First-principles data

When Hf0.5Zr0.5O2 (polar orthorhombic Pca2₁) doped with Sr on 3.12% of the cation sublattice and charge-balanced by vacancies on 1.56% of O sites ((111) film at -3% biaxial strain, one quasi-random Zr16Hf15SrO63 cell) is calculated with r2SCAN+rVV10, the d_polar, anion average, referenced to fluorite sites is 0.299 angstrom. We ran r2SCAN+rVV10 on Hf0.5Zr0.5O2 (polar orthorhombic Pca2₁) doped with Be on 3.12% of the cation sublattice and charge-balanced by vacancies on 1.56% of O sites ((001) film at -2% biaxial strain, one quasi-random Zr16Hf15BeO63 cell) and found that its d_polar, anion average, referenced to fluorite sites is 0.251 angstrom.